First-principles data

According to PBE+D3(BJ), In4As3P in P-43m has an energy of mixing from InP and InAs in the F-43m structure of 4.751 meV/atom. According to r2SCAN+D3(BJ), ordered InAs0.5P0.5 in P-4m2 has an energy of mixing from InP and InAs in the F-43m structure of 5.545 meV/atom.